DFT results

1. hexagonal ScTiB4(10-12) slab in P6/mmm, hexagonal: r2SCAN surface energy σ 2.86 J m-2
2. trigonal AlSiCN(01-13) slab in P3m1, trigonal: r2SCAN+rVV10 (remark: may be polar) surface energy σ 3.27 J m-2
3. tetragonal K2Nb5O9(100) slab in P4/mmm, tetragonal: r2SCAN surface energy σ 1.13 J m-2
4. hexagonal NaPd3B(10-12) slab in P6/mmm, hexagonal: r2SCAN surface energy σ 1.29 J m-2